{"formula": "Ba2H3I", "sg": "#164", "xc": "r²SCANh", "ΔE_f [eV atom⁻¹]": -1.08}
{"formula": "CsSnSb", "sg": "#186", "xc": "HSEsol", "ΔE_f [eV atom⁻¹]": -0.39}
{"formula": "Ba2Sc2O5", "sg": "P4/mmm", "xc": "r²SCAN", "ΔE_f [eV atom⁻¹]": -3.39}
{"formula": "Ta3VTe2", "sg": "#51", "case": "spin-restricted", "xc": "r²SCAN+rVV10", "ΔE_f [eV atom⁻¹]": -0.19}
{"formula": "SrSeO3", "sg": "#198", "xc": "r²SCAN", "ΔE_f [eV atom⁻¹]": -2.00, "experiment": "SrSeO3 (phase not stated): formation enthalpy = -250.4 kcal/mol, or -2.172 eV/atom (298 K)"}
{"formula": "TlMoCl4", "sg": "C2/c", "xc": "r²SCAN+rVV10", "ΔE_f [eV atom⁻¹]": -1.25}
{"formula": "MnFeCl4", "sg": "P21212", "xc": "r²SCAN+U", "ΔE_f [eV atom⁻¹]": -1.40}
{"formula": "HgSeS2", "sg": "C2", "xc": "r²SCAN+rVV10", "ΔE_f [eV atom⁻¹]": -0.07}
{"formula": "NASICON-type MnTi4(PO4)6", "xc": "r²SCAN+U", "ΔE_f [eV atom⁻¹]": -2.80}
{"formula": "Nb3TeBr4Cl3", "sg": "#156", "xc": "r²SCAN+rVV10", "ΔE_f [eV atom⁻¹]": -1.28}
{"formula": "Li2CrMoO4", "sg": "Pmc21", "xc": "r²SCAN", "ΔE_f [eV atom⁻¹]": -2.12}
{"formula": "CdVF6", "sg": "#148", "xc": "r²SCAN", "ΔE_f [eV atom⁻¹]": -2.90}
{"formula": "FeTiS2", "sg": "P21/m", "xc": "GGA-PBE", "ΔE_f [eV atom⁻¹]": -0.91}
{"formula": "Li4Sc2Nb2C3", "sg": "#164", "xc": "r²SCAN", "ΔE_f [eV atom⁻¹]": -0.42}
{"formula": "Tl2FePdF6", "sg": "#123", "xc": "r²SCAN+U", "ΔE_f [eV atom⁻¹]": -2.00}
{"formula": "MgIn2Te4", "sg": "I-42m", "xc": "HSE", "ΔE_f [eV atom⁻¹]": -0.62}
{"formula": "Ba2Zn2GaGe", "sg": "#187", "xc": "r²SCAN", "ΔE_f [eV atom⁻¹]": -0.48}
{"formula": "Ba2H2O", "sg": "#62", "xc": "r²SCAN+rVV10", "ΔE_f [eV atom⁻¹]": -1.37}
{"formula": "orthorhombic Ni4Nb2O9", "sg": "#60", "xc": "r²SCAN+U", "ΔE_f [eV atom⁻¹]": -2.07}
{"formula": "SrNi", "sg": "#194", "xc": "r²SCAN", "ΔE_f [eV atom⁻¹]": -0.03}
{"formula": "Eu2H3S3Cl", "sg": "#6", "xc": "r²SCAN+rVV10", "ΔE_f [eV atom⁻¹]": -1.33}
{"formula": "EuPt2", "sg": "Fd-3m", "xc": "GGA-PBE", "ΔE_f [eV atom⁻¹]": -0.98}
{"formula": "ScVNiAl", "sg": "F-43m", "xc": "r²SCAN", "ΔE_f [eV atom⁻¹]": -0.40}
{"formula": "AlSbTe", "sg": "#9", "xc": "r²SCANh", "ΔE_f [eV atom⁻¹]": -0.33}
{"formula": "Li2SrAs2", "sg": "#11", "xc": "HSEsol", "ΔE_f [eV atom⁻¹]": -0.91}
{"formula": "KNaMn2O4", "sg": "#59", "xc": "r²SCAN+rVV10", "ΔE_f [eV atom⁻¹]": -2.06}
{"formula": "SmPb2Sn", "sg": "P4/mmm", "xc": "r²SCAN", "ΔE_f [eV atom⁻¹]": -0.44}
{"formula": "Lu2Ni3Si", "sg": "P63/mmc", "xc": "r²SCAN", "ΔE_f [eV atom⁻¹]": -0.67}
{"formula": "LiCr3TeO8", "sg": "R3m", "xc": "r²SCAN+U", "ΔE_f [eV atom⁻¹]": -1.97}
{"formula": "Na2PdP2", "sg": "Pbca", "xc": "r²SCAN+rVV10", "ΔE_f [eV atom⁻¹]": -0.56}
{"formula": "Li5CrMn3Sb4", "sg": "#8", "xc": "r²SCAN", "ΔE_f [eV atom⁻¹]": -0.46}
{"formula": "Hf3Ir5B2", "sg": "#127", "xc": "GGA-PBE", "ΔE_f [eV atom⁻¹]": -0.81}